Calculated properties

| Formula | Space group | Case | Theory | Remark | Surface energy per unit area [J/m^2] |
|---|---|---|---|---|---|
| ScMg<sub>4</sub>Ca<sub>3</sub> | P4/mmm, No. 123 | (110) facet, 8.0 Å thin film | MS-B86bl | doubtful: it includes the strain energy of another functional's geometry | 0.67 |
| lutetium pyrogermanate (Lu<sub>2</sub>Ge<sub>2</sub>O<sub>7</sub>) | C2/m, No. 12 | (110) facet, 5.4 Å thin film | r2SCAN+D3(BJ) | - | 1.31 |
| CrTiN | P4/nmm, No. 129 | (100) facet, 7.3 Å thin film | MS1 | doubtful: it includes the strain energy of another functional's geometry | 2.83 |
| SnPbTe<sub>2</sub> | R3m, No. 160 | (11-20) facet, 4.4 Å thin film | PET-OMat-S (machine-learned potential) | - | 0.19 |
| CuMgP | P6<sub>3</sub>mc, No. 186 | (10-10) facet, 6.8 Å thin film | DFT (r2SCAN) | - | 1.27 |
| AuNb<sub>5</sub> | Cmmm, No. 65 | (100) facet, 6.9 Å thin film | DFT (PBEsol) | - | 2.39 |
| osmium ditelluride (OsTe<sub>2</sub>) | Pnnm, No. 58 | (100) facet, 10.5 Å thin film | MS-PBEl | doubtful: it includes the strain energy of another functional's geometry | 1.67 |
| ordered Cd<sub>0.8</sub>Zn<sub>0.2</sub>S<sub>0.8</sub>Te<sub>0.2</sub> | I-4m2, No. 119 | (100) facet, 6.2 Å thin film | PET-OMat-S (machine-learned potential) | doubtful: the cells may differ in a second way, such as a distortion that only some of them made, so their differences needn't come from the stated change | 0.32 |
| TiCaN<sub>2</sub> | Pmmn, No. 59 | (100) facet, 9.0 Å thin film | hybrid DFT (HSE06) | - | 1.31 |
| InAgCa<sub>2</sub> | Fm-3m, No. 225 | (110) facet, 5.3 Å thin film | DFT (r2SCAN) | - | 0.64 |
| AlYN<sub>2</sub> | Pna2<sub>1</sub>, No. 33 | (010) facet, 10.5 Å thin film | hybrid DFT (HSE06) | - | 1.50 |
| lithium oxide (Li<sub>2</sub>O) | Fm-3m, No. 225 | (311) facet, 9.7 Å thin film | rigid-ion Morse (force field) | - | 1.45 |